DFT results

Q: What does r²SCAN give for C14 Laves phase KAu2 (space group P63/mmc)?
A: The ρλ along the worst axis is 20.9 ×10⁻¹⁶ Ω m².

Q: What does r²SCAN give for the calcium nickel germanide CaNi$_3$Ge$_2$ (space group #191)?
A: The ρλ along the worst axis is 14.1 ×10⁻¹⁶ Ω m².